Simulation summary

La6RhIr in P-31c by r²SCAN => energy width ΔE of the hyperbolic window 0.00 eV, average interband ε₂ between 800 and 2500 nm 40